Mg8Pt2In (space group C2/m) by r2SCAN -> mean Bader charge (Mg) 1.39 e, mean Bader charge (Pt) -4.19 e, mean Bader charge (In) -2.76 e
RbHgI3·H2O (space group Cc) by r2SCAN+rVV10 -> mean Bader charge (Rb) 0.86 e, mean Bader charge (Hg) 0.42 e, mean Bader charge (O) -1.22 e, mean Bader charge (H) 0.59 e, mean Bader charge (I) -0.41 e
yttrium iron boride (YFe12B6) (space group R-3m) by r2SCAN -> mean Bader charge (Y) 1.77 e, mean Bader charge (Fe) 0.24 e, mean Bader charge (B) -0.78 e
Rb2B2S7 (space group C2/c) by r2SCAN+rVV10 -> mean Bader charge (Rb) 0.84 e, mean Bader charge (B) 1.66 e, mean Bader charge (S) -0.71 e
FeIr4Al5 (space group P4/mmm) by r2SCAN -> mean Bader charge (Fe) -1.85 e, mean Bader charge (Ir) -2.30 e, mean Bader charge (Al) 2.21 e
SrY3Mg4 intermetallic (space group P4/mmm) by r2SCAN -> mean Bader charge (Sr) 1.12 e, mean Bader charge (Y) 0.93 e, mean Bader charge (Mg) -0.97 e
PdCrSbO6 (space group P4_2nm) by r2SCAN+U -> mean Bader charge (Pd) 1.60 e, mean Bader charge (Cr) 1.95 e, mean Bader charge (Sb) 3.09 e, mean Bader charge (O) -1.11 e
Ag5Ga4 intermetallic (space group I4/mmm) by r2SCAN -> mean Bader charge (Ag) -0.09 e, mean Bader charge (Ga) 0.11 e
Sc5As2S (space group Pnma) by r2SCAN -> mean Bader charge (Sc) 1.23 e, mean Bader charge (As) -2.09 e, mean Bader charge (S) -2.00 e
cesium europium vanadium sulfide (CsEuVS4) (space group P2_1/m) by r2SCAN+rVV10 -> mean Bader charge (Cs) 0.83 e, mean Bader charge (Eu) 1.60 e, mean Bader charge (V) 1.58 e, mean Bader charge (S) -1.00 e
Na2ScInSi4O12 (space group C2) by r2SCAN -> mean Bader charge (Na) 0.89 e, mean Bader charge (Sc) 2.16 e, mean Bader charge (In) 2.06 e, mean Bader charge (Si) 3.33 e, mean Bader charge (O) -1.61 e
TmTaO4 (space group P2/c) by r2SCAN -> mean Bader charge (Tm) 2.27 e, mean Bader charge (Ta) 2.98 e, mean Bader charge (O) -1.31 e
silver nickel fluoride (Ag4NiF7) (space group P-1) by r2SCAN+U -> mean Bader charge (Ag) 0.89 e, mean Bader charge (Ni) 1.49 e, mean Bader charge (F) -0.72 e
HfNbAl intermetallic (space group Imma) by r2SCAN -> mean Bader charge (Hf) 1.08 e, mean Bader charge (Nb) -0.63 e, mean Bader charge (Al) -0.45 e
cubic arsenic(III) oxide by r2SCAN+rVV10 -> mean Bader charge (As) 1.86 e, mean Bader charge (O) -1.24 e
copper gallium chromium selenide (Cu3GaCr8Se16) (space group R3m) by r2SCAN -> mean Bader charge (Cu) 0.50 e, mean Bader charge (Ga) 1.09 e, mean Bader charge (Cr) 1.25 e, mean Bader charge (Se) -0.79 e
AgSb4Te7 (space group P-3m1) by r2SCAN+rVV10 -> mean Bader charge (Ag) 0.19 e, mean Bader charge (Sb) 0.59 e, mean Bader charge (Te) -0.37 e
lanthanum manganese carbide (LaMnC) (space group P4/nmm) by r2SCAN+rVV10 -> mean Bader charge (La) 0.96 e, mean Bader charge (Mn) 0.70 e, mean Bader charge (C) -1.65 e
TiRhGe (space group Ima2) by r2SCAN -> mean Bader charge (Ti) 1.45 e, mean Bader charge (Rh) -0.88 e, mean Bader charge (Ge) -0.57 e
lanthanum cobalt gallium antimonide (La2CoGaSb) (space group P4/mmm) by r2SCAN+rVV10 -> mean Bader charge (La) 1.30 e, mean Bader charge (Co) -0.96 e, mean Bader charge (Ga) -0.12 e, mean Bader charge (Sb) -1.52 e
Y5Fe2Ag intermetallic (space group I4/mcm) by r2SCAN -> mean Bader charge (Y) 1.26 e, mean Bader charge (Fe) -1.97 e, mean Bader charge (Ag) -2.37 e
Ca6Sn2NCl (space group Fm-3m) by r2SCAN+rVV10 -> mean Bader charge (Ca) 1.35 e, mean Bader charge (Sn) -2.53 e, mean Bader charge (N) -2.04 e, mean Bader charge (Cl) -0.99 e
SrAgAl intermetallic (space group P2_1/c) by r2SCAN -> mean Bader charge (Sr) 1.34 e, mean Bader charge (Ag) -1.52 e, mean Bader charge (Al) 0.18 e
Cd3PAt3 (space group Pm) by r2SCAN+rVV10 -> mean Bader charge (Cd) 0.65 e, mean Bader charge (P) -0.80 e, mean Bader charge (At) -0.38 e